Computed values

HSE06 run on rhombohedral cesium potassium copper antimonide CsK2Cu3Sb2 (R-3m), neutral missing Sb atom (V_Sb), 32-atom cell (remark: doubtful) finished: net spin magnetic moment per cell = 1 Bohr magnetons
PBEsol+DMFT run on monoclinic lanthanum molybdenum oxide LaMoO4 (C2/c), Cl on the O site (Cl_O) (4-fold site), 1 in 16 finished: max. long-lived d moment (PM state) = 1.702 Bohr magnetons, largest instantaneous d-electron local moment = 2.131 Bohr magnetons